{"compound": "SnY₄Zn₃", "space_group": "No. 166", "method": "DFT-r2SCAN", "formation energy from the elements [eV atom⁻¹]": -0.51}
{"compound": "Ni₃Rh₂", "space_group": "No. 71", "method": "r2SCAN+rVV10", "formation energy from the elements [eV atom⁻¹]": 0.02}